bare Cu(111), surface Cu atom (bonded to H and 9 Cu, and to Si of the adsorbate; 0.1 Å above the adsorbate-free surface's top heavy atom) beside the adsorbed product of the step SiH3(NiPr2) → SiH3* + NiPr2*, coverage 1.14 per nm² by r2SCAN+rVV10 (remark: the product may have lower forms) -> Cu–H bond length 1.79 angstrom, lower end of the Cu–Cu bond-length range 2.50 angstrom, longest Cu–Cu bond 2.61 angstrom, Cu(surface)-Si(adsorbate) bond distance 2.40 angstrom